Calculated properties

When Zn2PbO4 (#65) is calculated with HSE06, the calculated band gap Eg is 1.49 eV.